Within PBE, hexagonal RhCo (No. 187) (-1% (0001) biaxial strain) is found to have a volume of 12.7 Å³ per atom.